First-principles data

Al1 Cu2 Hf1 in #194
functional: rev-vdW-DF2
remark: doubtful: it includes the strain energy of another functional's geometry
heat of formation: -0.36 eV atom⁻¹

chalcopyrite MgGeP₂, Au(Mg) defect, 1 in 10
functional: WC
remark: doubtful: it includes the strain energy of another functional's geometry
substitution energy E_sub: 1.62 eV

Hg1 Mg2 S4 Zn1 in #156, (112̄0) face, 4.0 Å film
functional: PBEsol+D3(BJ)
ionization potential: 6.15 eV

Cr1 Pt5 in #123, (101) face, 10.6 Å film
functional: hybrid DFT (HSE06)
net magnetization: 0.44 Bohr magnetons per atom

SmCd2, (10-10) film, about 9 Å thick, with Li for the outermost Cd
functional: DFT (r2SCAN)
electronic DOS in a window of about ±0.2 eV centered on the Fermi energy: 1.037 states/eV per atom
degree of spin polarisation around E_F: 50.10 %
max. atomic spin moment m_s: 5.577 μB

Cu2 Ga1 Ni3 in #164
functional: hybrid DFT (HSE06)
electronic DOS in a window of about ±0.4 eV centered on the Fermi energy: 0.269 states/eV per atom

Ni1 Zn13 in #12, (110) face, 12.0 Å film
functional: hybrid DFT (HSE06)
electronic DOS in a window of about ±0.2 eV centered on the Fermi energy: 0.213 states/eV per atom

Ba1 Ga9 Ir2 in #191, Ru(Ir) defect, 1 in 4
functional: hybrid DFT (HSE06)
electronic DOS in a window of about ±0.4 eV centered on the Fermi energy: 0.153 states/eV per atom